First-principles data

Compound  System  Theory  Remark  ΔE per O → 2 Cl exchange vs. the bare slab (HCl in, H2O out, negative if favorable) [eV]
freestanding Hf0.5Zr0.5O2 membrane with (112) faces and 8 cation layers, derived from the tetragonal P42/nmc polymorph  indices based on a 3.6 × 3.6 × 5.2 Å unit cell, alternating Hf/Zr layers, 1 substitution(s) of 2 Cl for one O per 37 Å² on each side  one-shot HSE06 on r2SCAN+rVV10 orbitals and geometries  not checked against measurements; it may have no barrier to the lower form; rough, as the bare film leaves this phase; only metastable  -2.224